Ti₂FeRh (space group P4/mmm)
functional: DFT-r2SCAN
3d orbital population per Ti atom (occupied states): 2.8
centre of gravity of the occupied Ti 3d states with respect to the Fermi energy: -2.50 eV
3d orbital population per Fe atom (occupied states): 6.9
centre of gravity of the occupied Fe 3d states with respect to the Fermi energy: -2.19 eV
4d orbital population per Rh atom (occupied states): 8.3
centre of gravity of the occupied Rh 4d states with respect to the Fermi energy: -3.60 eV

Ca₂MgPd₃Ga₄ (space group P-4m2)
functional: DFT-r2SCAN
reflectivity for light of wavelength 450 nm: 60 %
reflectivity for light of wavelength 550 nm: 75 %
reflectivity for light of wavelength 633 nm: 80 %
reflectivity for light of wavelength 650 nm: 80 %

C₁₈H₁₀Cl₂N₂O (space group P-1)
functional: r²SCAN + SOC
spin-orbit-induced spin splitting in the valence band: 0.00 meV
linear spin-splitting coefficient for holes: 0.00 eV Å
CB spin splitting: 0.00 meV
conduction band spin splitting parameter α_c: 0.00 eV Å

Rb₂SbCl₃F₂ (space group P-1)
functional: r²SCAN+rVV10
electron DOS mass m_de: 2.2 m₀
effective density of states at the conduction band edge at room temperature: 8.2e+19 cm^-3
energy offset of the second conduction band from the first: 0.41 eV
hole effective mass: 4.9 m₀
hole density-of-states effective mass: 7.2 m₀
effective density of states in the valence band at room temperature: 4.9e+20 cm^-3

In₆IrO₁₂ (space group R-3)
functional: DFT-r2SCAN
magnitude of m_s(Ir) with SOC: 1.06 Bohr magnetons

ordered Hf₀.₅Ti₁.₅Nb (space group C2/m)
functional: DFT-r2SCAN
ΔH_f: 0.08 eV atom⁻¹

rhombohedral Ca₃SiO₅ (space group R3m)
functional: DFT-r2SCAN
m_e*: 0.54 m₀

Ag₂BiAsS₄ (space group Imma)
functional: DFT-r2SCAN
bulk modulus divided by modulus of rigidity: 3.41
longitudinal wave velocity: 4.03 km s⁻¹
shear sound velocity: 1.85 km s⁻¹
average acoustic velocity: 2.09 km s⁻¹
T_D: 226 K
glass limit of κ_lat: 0.57 W/m-K

Sc₂Mg (space group Cmcm)
functional: DFT-r2SCAN
ΔH_f: -0.02 eV atom⁻¹

K₃Fe₂O₄ (space group Fdd2)
functional: r²SCAN+U
C44: 32.2 GPa
C55: 35.6 GPa
C66: 35.5 GPa

La₂Pd₄ZnP₃ (space group P-4m2)
functional: DFT-r2SCAN
CIELAB lightness L*: 71
color coordinate a*: 5
CIELAB b* (+ yellow, − blue): 2
CIELAB chroma: 5

CrSbSe₂ (space group R-3m)
functional: DFT-r2SCAN
4p orbital population per Se atom (occupied states): 4.6
centre of gravity of the occupied Se 4p states with respect to the Fermi energy: -3.30 eV

CsAlO₂ (space group Fd-3m)
functional: DFT-r2SCAN
m_e*: 0.36 m₀

C12H15Cl2NO2S (space group Cc)
functional: r²SCAN+rVV10
mean Bader charge on carbon atoms: 0.04 e
mean Bader charge on hydrogen atoms: 0.06 e
mean Bader charge on oxygen atoms: -1.39 e
mean Bader charge on nitrogen atoms: -1.50 e
mean Bader charge on sulfur atoms: 3.29 e
mean Bader charge on chlorine atoms: -0.22 e

K₆MoP₄ (space group P6₃mc)
functional: r²SCAN+rVV10
ΔH_f: -0.55 eV atom⁻¹

TaNb₁₄Pd (space group Cmmm)
functional: DFT-r2SCAN
unscreened plasma frequency: 5.49 eV
rms band velocity at the Fermi level: 4.45 ×10⁵ m/s
electrical resistivity times electron MFP: 7.76 ×10⁻¹⁶ Ω m²
minimum plasma frequency: 4.85 eV
largest principal plasma frequency: 6.49 eV
electrical resistivity times electron mean free path (ρ·λ) for transport along the best axis: 5.66 ×10⁻¹⁶ Ω m²

MnNiRhZn (space group F-43m)
functional: DFT-r2SCAN
g(E_F): 0.35 per eV per atom

In2Bi (space group P63/mmc)
functional: r²SCAN+rVV10
unscreened plasma frequency: 6.41 eV
rms band velocity at the Fermi level: 10.7 ×10⁵ m/s
electrical resistivity times electron MFP: 13.6 ×10⁻¹⁶ Ω m²
minimum plasma frequency: 6.40 eV
largest principal plasma frequency: 6.42 eV
electrical resistivity times electron mean free path (ρ·λ) for transport along the best axis: 13.3 ×10⁻¹⁶ Ω m²

SrSO4 (space group Cmcm)
functional: DFT-r2SCAN
C44: 23.8 GPa
C55: 6.1 GPa
C66: 17.5 GPa

C4H12N14O2 (space group P21/c)
functional: r²SCAN+rVV10
formation energy relative to the convex hull: 236 meV atom⁻¹
cohesive energy: 4.25 eV atom⁻¹
volumetric mass density: 1.72 g/cm^3

SrCu₂P₄ (space group I4/mmm)
functional: DFT-r2SCAN
reflectivity for light of wavelength 450 nm: 34 %
reflectivity for light of wavelength 550 nm: 28 %
reflectivity for light of wavelength 633 nm: 29 %
reflectivity for light of wavelength 650 nm: 30 %

MnS₆F₂ (space group C2/m)
functional: r²SCAN+rVV10
hole density-of-states effective mass: 4.1 m₀
effective density of states in the valence band at room temperature: 2.1e+20 cm^-3
energy separation to the next valence band of the same spin: 0.14 eV

La₆RhIr₃ (space group P2₁/m)
functional: DFT-r2SCAN
5d orbital population per La atom (occupied states): 2.1
centre of gravity of the occupied La 5d states with respect to the Fermi energy: -2.33 eV
4f orbital population per La atom (occupied states): 0.2
centre of gravity of the occupied La 4f states with respect to the Fermi energy: -2.22 eV
4d orbital population per Rh atom (occupied states): 8.4
centre of gravity of the occupied Rh 4d states with respect to the Fermi energy: -2.09 eV

Y₂Zr₂O₅S₂ (space group I4/mmm)
functional: DFT-r2SCAN
average Bader volume per Y atom: 13.2 Å3
average Bader volume per Zr atom: 11.0 Å3
average Bader volume per O atom: 16.2 Å3
average Bader volume per S atom: 25.1 Å3